Calculated properties

| Crystal | Symmetry | System | Functional | Remark | Formation energy [eV] |
|---|---|---|---|---|---|
| GaAl5Sb6 | R3 | neutral Sb-on-Ga antisite, vs. pure elements, 48 atoms/cell | r2SCAN+D3(BJ)-ATM+SOC | doubtful: it includes the strain energy of another functional's geometry | 1.8 |
| MoO3 | P1 | neutral O vacancy (site 9 of 12), 32-atom cell, Mo-rich | DFT-LDA | doubtful: it includes the strain energy of another functional's geometry | 1.0 |